[DFT (r2SCAN)] rutile vanadium(IV) oxide in P4₂/mnm, no. 136: maximum on-site magnetic moment = 0.89 μ_B, magnetic polarization J = 0.40 T, energy of the lowest non-ferromagnetic order relative to the ferromagnetic state = 20 meV per magnetic atom
[DFT (PBE)] La₂Tl in P6₃/mmc, no. 194: maximum on-site magnetic moment = 0.12 μ_B, magnetic polarization J = 0.04 T, absolute value of the spin polarization at EF = 27 %, energy of the lowest non-ferromagnetic order relative to the ferromagnetic state = 0.0 meV per magnetic atom
[DFT (r2SCAN)] Li₂Sr₃Ni₃P₂ in R3̄m, no. 166 (remark: the magnetic order is undecided): maximum on-site magnetic moment = 0.51 μ_B, magnetic polarization J = 0.06 T, absolute value of the spin polarization at EF = 62 %, energy of the lowest non-ferromagnetic order relative to the ferromagnetic state = 0.0 meV per magnetic atom
[DFT-LDA] Zr₂CoAu₂ in I4/mmm, no. 139: maximum on-site magnetic moment = 1.07 μ_B, magnetic polarization J = 0.00 T, absolute value of the spin polarization at EF = 0.0 %, energy of the lowest non-ferromagnetic order relative to the ferromagnetic state = -36 meV per magnetic atom
[r2SCAN+U] Ba₂FeSnO₆ in I4/mmm, no. 139: maximum on-site magnetic moment = 3.54 μ_B, magnetic polarization J = 0.35 T, absolute value of the spin polarization at EF = 100 %, energy of the lowest non-ferromagnetic order relative to the ferromagnetic state = 26 meV per magnetic atom
[DFT (r2SCAN)] ThRu2Be3 in P6/mmm: maximum on-site magnetic moment = 0.16 μ_B, magnetic polarization J = 0.06 T, absolute value of the spin polarization at EF = 8 %
[DFT (r2SCAN)] GdBeB in P6̄m2, no. 187: maximum on-site magnetic moment = 7.14 μ_B, magnetic polarization J = 1.97 T, absolute value of the spin polarization at EF = 28 %, energy of the lowest non-ferromagnetic order relative to the ferromagnetic state = 102 meV per magnetic atom
[DFT (r2SCAN)] Co₂Ni₃Al₄ in Cmmm, no. 65: maximum on-site magnetic moment = 2.09 μ_B, magnetic polarization J = 0.38 T, absolute value of the spin polarization at EF = 25 %, energy of the lowest non-ferromagnetic order relative to the ferromagnetic state = 5 meV per magnetic atom